DFT results

Task: estimate the MACE-MPA-0 (machine-learned potential) result for WNi<sub>3</sub> [No. 194].
Answer: formation energy from the elements -0.05 eV/atom

Q: What does DFT (PBEsol) give for V<sub>8</sub>Ni(100) [No. 139] (8.7 Å film)?
A: The average distance from each atom to its closest neighbor is 2.402 angstrom, the height difference between the highest and lowest nuclei in the film is 7.129 angstrom and the shortest nearest-neighbor distance is 2.155 angstrom.